MACE-MPA-0 (machine-learned potential) run on CoFeB2 (I-4m2, no. 119), -1% uniaxial strain along [100] finished: strain energy Es = 0.493 meV per atom, longitudinal stress in uniaxial tension (+) or compression (−) = -1.975 GPa
PET-OMAD-S (machine-learned potential) run on tetragonal TBCCO-2201, -1.5% uniaxial strain along [001] finished: strain energy Es = 0.997 meV per atom, longitudinal stress in uniaxial tension (+) or compression (−) = -1.365 GPa
rigid-ion Morse (force field) run on ZnSnO3 (zinc tin trioxide) (C2/m, no. 12), +0.8% biaxial strain in the (100) plane finished: strain energy Es = 1.054 meV per atom, average in-plane normal stress (+ tensile, − compressive) = 1.737 GPa
PET-OMat-S (machine-learned potential) run on rock-salt ScN (Fm-3m), -1.5% biaxial strain in the (001) plane finished: strain energy Es = 7.267 meV per atom, average in-plane normal stress (+ tensile, − compressive) = -6.962 GPa